Simulation summary

1. Tl6TeO6 (space group R-3): r2SCAN + spin-orbit coupling magnitude of the valence-band spin splitting 0.00 meV, coefficient α of the SOC-induced valence-band spin splitting 0.00 eV Å, magnitude of the conduction-band spin splitting 0.00 meV, spin-splitting parameter α of the conduction band 0.00 eV Å
2. Pt2SeS3 (space group C2/m): r2SCAN + spin-orbit coupling magnitude of the valence-band spin splitting 0.00 meV, coefficient α of the SOC-induced valence-band spin splitting 0.00 eV Å, magnitude of the conduction-band spin splitting 0.00 meV, spin-splitting parameter α of the conduction band 0.00 eV Å
3. C8H12HgN2S2 (space group C2/c): r2SCAN + spin-orbit coupling magnitude of the valence-band spin splitting 0.00 meV, coefficient α of the SOC-induced valence-band spin splitting 0.00 eV Å, magnitude of the conduction-band spin splitting 0.00 meV, spin-splitting parameter α of the conduction band 0.00 eV Å
4. KSnCl2F (space group P2_1/m): r2SCAN + spin-orbit coupling magnitude of the valence-band spin splitting 0.00 meV, coefficient α of the SOC-induced valence-band spin splitting 0.00 eV Å, magnitude of the conduction-band spin splitting 0.00 meV, spin-splitting parameter α of the conduction band 0.00 eV Å
5. C8H11N4NaO8 (space group P-1): r2SCAN + spin-orbit coupling magnitude of the valence-band spin splitting 0.00 meV, coefficient α of the SOC-induced valence-band spin splitting 0.00 eV Å, magnitude of the conduction-band spin splitting 0.00 meV, spin-splitting parameter α of the conduction band 0.00 eV Å
6. NaIn2GaF6 (space group Fm-3m): r2SCAN + spin-orbit coupling magnitude of the valence-band spin splitting 0.00 meV, coefficient α of the SOC-induced valence-band spin splitting 0.00 eV Å, magnitude of the conduction-band spin splitting 0.00 meV, spin-splitting parameter α of the conduction band 0.00 eV Å
7. Li3B7O12 (space group P-1): r2SCAN + spin-orbit coupling magnitude of the valence-band spin splitting 0.00 meV, coefficient α of the SOC-induced valence-band spin splitting 0.00 eV Å, magnitude of the conduction-band spin splitting 0.00 meV, spin-splitting parameter α of the conduction band 0.00 eV Å
8. C8H19N2O2PS2 (space group P-1): r2SCAN + spin-orbit coupling magnitude of the valence-band spin splitting 0.00 meV, coefficient α of the SOC-induced valence-band spin splitting 0.00 eV Å, magnitude of the conduction-band spin splitting 0.00 meV, spin-splitting parameter α of the conduction band 0.00 eV Å
9. Ag2CdSiTeS3 (space group Cm): r2SCAN + spin-orbit coupling magnitude of the valence-band spin splitting 12 meV, magnitude of the conduction-band spin splitting 4 meV, spin-splitting parameter α of the conduction band 0.29 eV Å
10. RbMgH3 (space group R-3m): r2SCAN + spin-orbit coupling magnitude of the valence-band spin splitting 0.00 meV, coefficient α of the SOC-induced valence-band spin splitting 0.00 eV Å, magnitude of the conduction-band spin splitting 0.00 meV, spin-splitting parameter α of the conduction band 0.00 eV Å
11. NaAu2PSe4 (space group I222): r2SCAN + spin-orbit coupling magnitude of the valence-band spin splitting 25 meV, coefficient α of the SOC-induced valence-band spin splitting 0.21 eV Å, magnitude of the conduction-band spin splitting 35 meV, spin-splitting parameter α of the conduction band 0.22 eV Å
12. Y3ScS6 (space group Pnnm): r2SCAN + spin-orbit coupling magnitude of the valence-band spin splitting 0.00 meV, coefficient α of the SOC-induced valence-band spin splitting 0.00 eV Å, magnitude of the conduction-band spin splitting 0.00 meV, spin-splitting parameter α of the conduction band 0.00 eV Å
13. C3H6N6O (space group P21/c): r2SCAN + spin-orbit coupling magnitude of the valence-band spin splitting 0.00 meV, coefficient α of the SOC-induced valence-band spin splitting 0.00 eV Å, magnitude of the conduction-band spin splitting 0.00 meV, spin-splitting parameter α of the conduction band 0.00 eV Å
14. Ag2HgSCl2 (space group Cmc2_1): r2SCAN + spin-orbit coupling magnitude of the valence-band spin splitting 5 meV, magnitude of the conduction-band spin splitting 0.00 meV
15. C8H18BBr2NO2 (space group P-1): r2SCAN + spin-orbit coupling magnitude of the valence-band spin splitting 0.00 meV, coefficient α of the SOC-induced valence-band spin splitting 0.00 eV Å, magnitude of the conduction-band spin splitting 0.00 meV, spin-splitting parameter α of the conduction band 0.00 eV Å
16. Na2CaV4O12 (space group P4/nbm): r2SCAN + spin-orbit coupling magnitude of the valence-band spin splitting 0.00 meV, coefficient α of the SOC-induced valence-band spin splitting 0.00 eV Å, magnitude of the conduction-band spin splitting 0.00 meV, spin-splitting parameter α of the conduction band 0.00 eV Å